Task: estimate the r²SCAN result for Sr2SbBr in I41/amd, tetragonal.
Answer: hole effective mass mh* harmonically averaged over directions 0.460 m_e, G_Hill 17.44 GPa, VRH-averaged elastic modulus E 42.89 GPa, C11 76.35 GPa, C12 12.81 GPa and C13 10.64 GPa

Task: estimate the HSE06 result for a Sc4PdIn3(110) slab in P4/mmm, tetragonal (4.6 Å thick layer).
Answer: WF 3.57 eV

Q: What does BEEF-vdW give for a two-dimensional (2D) nanosheet of PbSnS2 in P21/c, monoclinic (2L)?
A: The conduction band minimum below the vacuum level is 3.26 eV.

Q: What does r2SCAN+rVV10 give for Zn substituting for Mg in Mg3Rh3Ge in R-3m (1 in 12)?
A: The near-Fermi-level density of states (DOS, window half-width ≈ 0.4 eV) is 0.200 states/eV per atom.

Task: estimate the MACE-MPA-0+D3(BJ) (machine-learned potential) result for the neutral chlorine vacancy (site 1 of 2) in Zr6CoCl15 in Im-3m, cubic (44 atoms per supercell, pure elements as reference).
Answer: E_form 3.33 eV

Task: estimate the AM05 result for W2Co2Cu3Ni in Fmmm, orthorhombic (remark: doubtful: it includes the strain energy of another functional's geometry).
Answer: formation enthalpy 0.32 eV per atom

Task: estimate the HSE06 result for the (100) surface of YNiAl2 in Cmmm (8.3 Å film).
Answer: calculated bandgap 0.00 eV

Task: estimate the HISS result for tantalum on the tungsten site (site 1 of 3) in NbW3Se6Te2 in Pm, monoclinic (on 1 of 6 sublattice sites).
Answer: near-Fermi-level density of states (DOS, window half-width ≈ 0.4 eV) 0.293 states/eV per atom

Q: What does LDA give for Y substituting for Sc in ScPdSi in P31m (1 in 9)?
A: The near-Fermi-level density of states (DOS, window half-width ≈ 0.4 eV) is 0.548 states/eV per atom.

Task: estimate the r2SCAN+rVV10 result for the (110) surface of Co2PdAl3 in P4/mmm (7.9 Å film).
Answer: net magnetic moment μ 0.24 μ_B/atom

Task: estimate the LDA result for an ordered In0.8Al0.2P0.8Sb0.2(010) slab in Imm2, orthorhombic (8.4 Å thick layer).
Answer: conduction band minimum below the vacuum level 4.21 eV

Task: estimate the HSEsol result for an ordered Hf1.5Zr0.5BiP(11-20) slab in P3m1, trigonal (9.5 Å thick layer) (remark: doubtful: it includes the strain energy of another functional's geometry).
Answer: γ_surf 1.69 J/m^2

Task: estimate the r²SCAN result for a TiNb4Ge3(100) slab in I4/mcm, tetragonal (10.1 Å thick layer).
Answer: γ_surf 2.46 J/m^2

Q: What does PET-MAD-S 1.6+D3(BJ) (machine-learned potential) give for Al2Ga4SeS5 in Cm, monoclinic?
A: The G_Hill is 21.04 GPa, the VRH-averaged elastic modulus E is 53.30 GPa, the maximum phonon frequency at Γ (simulation cell) is 446.1 cm^-1 and the isotropic Poisson ratio (VRH) is 0.266.

Q: What does HSEsol give for a BaMg2PtAu(100) slab in I4mm, tetragonal (8.7 Å thick layer)?
A: The WF is 3.23 eV.

Task: estimate the r²SCAN result for the neutral gallium vacancy in TiRhPdGa in I-4m2, tetragonal (simulation box of 32 atoms).
Answer: average outward displacement of the defect's nearest neighbors -0.043 angstrom and greatest distance moved by any host atom 0.146 angstrom

Task: estimate the PET-OMat-S (machine-learned potential) result for Y3Pt2Ga4 in C2/m, monoclinic.
Answer: lowest optical phonon frequency at Γ (imaginary shown as negative) 54.94 cm^-1

Task: estimate the GGA-PBEsol result for Na2TeF6 in P312, trigonal (remark: doubtful).
Answer: average distance from each atom to its closest neighbor 2.141 angstrom, length of lattice vector a 5.780 angstrom and length of lattice vector c 4.776 angstrom

Task: estimate the PET-MAD-S 1.6+D3(BJ) (machine-learned potential) result for a neutral Pt vacancy (next to 5 S and 1 Se) in Pt2S3Se in Pm (24-atom cell, from the pure elements) (remark: doubtful: the cell, or its vacuum, may be too small for this result).
Answer: E_form 3.67 eV

Task: estimate the PET-OMAD-S (machine-learned potential) result for Ag2HgSiS4 in I-42m, tetragonal.
Answer: G_Hill 18.80 GPa, VRH-averaged elastic modulus E 51.47 GPa, C11 80.70 GPa, C12 56.01 GPa, C13 57.80 GPa and C33 83.24 GPa

Q: What does GGA-PBEsol give for a Ti4SnPN2(11-20) slab in P-6m2, hexagonal (6.2 Å thick layer)?
A: The γ_surf is 1.99 J/m^2.

Task: estimate the HSE06 result for Y2Au3Ga4Al in C222, orthorhombic.
Answer: near-Fermi-level density of states (DOS, window half-width ≈ 0.4 eV) 0.305 states/eV per atom

Q: What does vdW-DF3-opt2 give for a two-dimensional (2D) nanosheet of TiP2O6F2 in P-3, trigonal (2L)?
A: The conduction band minimum below the vacuum level is 5.50 eV.

Q: What does GGA-PBEsol give for the neutral iron vacancy in AgFeI4 in I-4, tetragonal (30 atoms per supercell, pure elements as reference) (remark: not the ground state)?
A: The E_form is 1.87 eV.